First-principles data

## Fe₃Co₄Ge₂ (011̄3) surface in P3̄m1
RPBE results
γ_surf: 1.57 J/m²